Simulation summary

LaNiAuSn2 in P4/nmm
functional: DFT (r2SCAN)
permittivity at 633 nm (ε1): 0.17
permittivity at 633 nm (ε2): 16